Computed values

Task: estimate the PBEsol ΔSCF on r²SCAN+rVV10 geometries result for a C atom (bonded to 2 H and 2 C; one of 2 alike) of intact adsorbed BuOH on bare (110)-oriented molybdenum surface (coverage 0.89 per nm²) (remark: its lab check passed, but had no case like this).
Answer: C 1s BE (vs. EF, one-point calibration to experiment) 285.09 eV

Q: What does PBEsol ΔSCF on r²SCAN+rVV10 geometries give for a C atom (bonded to H and 2 C; C-C 1.38 to 1.41 Å; the lower in binding energy of 2 such) of gaseous benzotriazole (isolated molecule)?
A: The C 1s core-electron binding energy (CEBE) relative to vacuum after calibration to a single measured line is 290.57 eV and the ΔBE(C 1s) vs. gas-phase CH4 (reference C bonded to 4 H) is -0.27 eV.

Q: What does r²SCAN ΔSCF on r²SCAN+rVV10 geometries give for a C atom (bonded to 3 H and C) of intact adsorbed BuOH on bare (111)-oriented copper surface (coverage 1.14 per nm²) (remark: its lab check passed, but had no case like this; the hole is probably overscreened in this small cell)?
A: The C 1s BE (vs. EF, one-point calibration to experiment) is 284.65 eV.

Task: estimate the PBEsol ΔSCF on r²SCAN+rVV10 geometries result for a C atom (in CH3; bonded to 3 H, and to 2 Rh of the surface) of reacted SiMe3Cl (split into C2H6Si (on Rh), CH3 (on Rh) and Cl (on Rh)) on bare (111)-oriented rhodium surface (coverage 1.01 per nm²) (remark: its lab check passed, but had no case like this; other products may be lower).
Answer: C 1s BE (vs. EF, one-point calibration to experiment) 283.94 eV

Task: estimate the HSE06 ΔSCF on r²SCAN+rVV10 geometries result for a C atom (in C6H16NSi; bonded to H, N and 2 C; one of 2 alike) of reacted SiH3(NiPr2) (split into C6H16NSi (on O) and H (on Si)) on dried amorphous SiO2, with strained, exposed Si and 1.4 free OH per nm² (coverage 0.69 per nm²) (remark: its lab check passed, but had no case like this; one small patch, and a learned potential made the glass; the surface is metastable, as it has a lower form; other products may be lower).
Answer: BE(C 1s) relative to E_vac of the surface prior to adsorption (single-line experimental calibration) 291.25 eV

Q: What does PBEsol ΔSCF on r²SCAN+rVV10 geometries give for a C atom (bonded to 3 H and Al, and to Ru of the surface; one of 2 alike) of intact adsorbed AlHMe2 on bare (0001)-oriented ruthenium surface (coverage 0.99 per nm²) (remark: its lab check passed, but had no case like this; at best metastable, as a reacted form is lower)?
A: The C 1s BE (vs. EF, one-point calibration to experiment) is 283.40 eV.

Q: What does r²SCAN ΔSCF on r²SCAN+rVV10 geometries give for a C atom (in C2H3O; bonded to 3 H and C) of reacted acetic acid (split into C2H3O (on Al and Ni) and OH (on Al and Ni)) on bare NiAl(110) (coverage 1.08 per nm²) (remark: its lab check passed, but had no case like this; other products may be lower)?
A: The C 1s BE (vs. EF, one-point calibration to experiment) is 284.84 eV.

Task: estimate the HSE06 ΔSCF on r²SCAN+rVV10 geometries result for a C atom (bonded to 3 H and Al; one of 2 alike) of gaseous hydridodimethylaluminium (AlHMe2) (isolated molecule) (remark: its lab check passed, but lacked some of these elements).
Answer: C 1s core-electron binding energy (CEBE) relative to vacuum after calibration to a single measured line 289.68 eV and ΔBE(C 1s) vs. gas-phase CH4 (reference C bonded to 4 H) -1.16 eV

Task: estimate the RPBE ΔSCF on r²SCAN+rVV10 geometries result for a C atom (in C4F2; bonded to C, and to N and 2 Ta of the surface) of reacted hexafluorobutadiene (split into C4F2 (on N and Ta) and 4 × F (on Ta)) on bare, distorted (100) surface of cubic TaN (coverage 0.65 per nm²) (remark: its lab check passed, but had no case like this; the thin slab distorts; the surface is metastable, as it has a lower form; the slab is probably too thin, so it may be 0.4 eV off; other products may be lower).
Answer: C 1s BE (vs. EF, one-point calibration to experiment) 284.28 eV

Q: What does RPBE ΔSCF on r²SCAN+rVV10 geometries give for a C atom (bonded to 3 H and Si; one of 3 alike) of intact adsorbed SiMe3(OMe) on bare (111)-oriented iridium surface (coverage 0.98 per nm²) (remark: its lab check passed, but had no case like this)?
A: The C 1s BE (vs. EF, one-point calibration to experiment) is 283.59 eV.

Q: What does PBEsol ΔSCF on r²SCAN+rVV10 geometries give for a C atom (bonded to H and 2 C; one of 5 alike) of intact adsorbed aniline on bare m-HfO2(001) surface (coverage 0.95 per nm²) (remark: its lab check passed, but had no case like this; the surface is metastable, as it has a lower form)?
A: The BE(C 1s) relative to E_vac of the surface prior to adsorption (single-line experimental calibration) is 290.32 eV.

Q: What does RPBE ΔSCF on r²SCAN+rVV10 geometries give for a C atom (bonded to 3 C and Ru; C-C 1.43 to 1.50 Å, C-Ru 2.15 Å; one of 2 alike) of gaseous (2,4-dimethylpentadienyl)(ethylcyclopentadienyl)ruthenium (Ru(EtCp)(dmpd)) (isolated molecule) (remark: its lab check passed, but lacked some of these elements)?
A: The C 1s core-electron binding energy (CEBE) relative to vacuum after calibration to a single measured line is 290.11 eV and the ΔBE(C 1s) vs. gas-phase CH4 (reference C bonded to 4 H) is -0.73 eV.

Q: What does PBEsol ΔSCF on r²SCAN+rVV10 geometries give for a C atom (bonded to 3 H and Si; C-Si 1.85 Å) of intact adsorbed SiMe2(NMe2)2 on clean AlN(10-10) surface (coverage 1.08 per nm²) (remark: its lab check passed, but had no case like this; at best metastable, as a reacted form is lower)?
A: The BE(C 1s) relative to E_vac of the surface prior to adsorption (single-line experimental calibration) is 289.96 eV.

Task: estimate the PBEsol ΔSCF on r²SCAN+rVV10 geometries result for a C atom (bonded to 2 H, O and C) of intact adsorbed EtOH on bare m-ZrO2(-111) surface (coverage 0.75 per nm²) (remark: its lab check passed, but had no case like this).
Answer: BE(C 1s) relative to E_vac of the surface prior to adsorption (single-line experimental calibration) 291.77 eV

Task: estimate the RPBE ΔSCF on r²SCAN+rVV10 geometries result for a C atom (bonded to 3 H and C) of intact adsorbed acetic acid on clean TiN(100) surface (coverage 0.86 per nm²) (remark: its lab check passed, but had no case like this; the hole is probably overscreened in this small cell; a charge-transfer final state, so the main line may lie higher).
Answer: C 1s BE (vs. EF, one-point calibration to experiment) 286.70 eV

Task: estimate the PBEsol ΔSCF on r²SCAN+rVV10 geometries result for a C atom (in C5H13AlO; bonded to H, O and 2 C) of reacted AlMe2(OiPr) (inserted into a surface Si-Si bond) on Si(100)-(2×1), with one H on each dimer atom (coverage 0.85 per nm²) (remark: its lab check passed, but had no case like this; other products may be lower; less sure, as electrons probably drifted into a level that the hole pulls down).
Answer: BE(C 1s) relative to E_vac of the surface prior to adsorption (single-line experimental calibration) 291.74 eV